compound	space group	case	functional	N(E) within ~0.4 eV of E_F [states/eV per atom]
BaRh2Ge2	I4/mmm, no. 139	point defect As_Ge, doped with 25% arsenic	HSE12s	0.299
MgY8S4	I4/m, no. 87	-	DFT (LDA)	0.766